Q: What does DFT-r2SCAN give for BaMgAlGe2 (space group I-4m2)?
A: The C_abs/V of a small sphere in water (400–700 nm) is 9.4 μm²/μm³ and the C_abs/V of a small sphere in water (700–1350 nm) is 5.5 μm²/μm³.

Task: estimate the DFT-r2SCAN result for Sc2Ir12P7 (space group P-6, #174).
Answer: C_abs/V of a small sphere in water (400–700 nm) 9.6 μm²/μm³ and C_abs/V of a small sphere in water (700–1350 nm) 5.2 μm²/μm³

Task: estimate the DFT-r2SCAN result for Pd4Pt4Zn (space group I4/mmm).
Answer: C_abs/V of a small sphere in water (400–700 nm) 15 μm²/μm³ and C_abs/V of a small sphere in water (700–1350 nm) 2.9 μm²/μm³

Task: estimate the DFT-r2SCAN result for Rh6In2N (space group Fm-3m, #225).
Answer: C_abs/V of a small sphere in water (400–700 nm) 15 μm²/μm³ and C_abs/V of a small sphere in water (700–1350 nm) 3.1 μm²/μm³